Simulation summary

## TaC (space group P63/mmc)
GGA-PBEsol results
D(E) averaged from about 0.2 eV below to about 0.2 eV above E_F: 0.418 states/eV per atom
Fermi-surface average of v_F: 6.528 10⁵ m/s

## WMo6 (space group Fmmm)
EAM (force field) results
mean atomic volume: 15.7 Å3/atom